DFT results

A (10$\bar{1}$0) slab of MgNi$_{3}$B$_{2}$ (P6$_{2}$22, #180) was studied in the study of a molecule's splitting in DFT (r2SCAN, on a path from the gas that only a learned potential relaxed) (remark: on the MgNi side of (10−10)), where its DFT-r2SCAN reaction barrier for H$_{2}$ dissociation starting from the free molecule and clean surface equals 0.00 eV.